First-principles data

Compound	Space group	System	Method	Remark	Electron work function [eV]
WMo2O6 (001)	P4_2/mnm, No. 136	16.2 Å thin film	HSE06	-	3.72
ZnIn2Se4	P3m1, No. 156	two-dimensional structure, 1 ML	r2SCAN+D3(BJ)	doubtful	6.51